Calculated properties

Crystal & Space group & Method & Formation enthalpy [eV per atom] \\
\hline
GaReO5 & P212121 & DFT-r2SCAN & -1.73 \\
Ac$_{2}$Si$_{2}$S$_{7}$ & P2$_{1}$/c & DFT-r2SCAN & -1.62 \\
V$_{2}$AsTe$_{3}$I & P3m1 & r2SCAN+D4 & -0.43 \\
lithium cadmium aluminum phosphide LiCdAl$_{3}$P$_{4}$ & P-43m & DFT-r2SCAN & -0.63 \\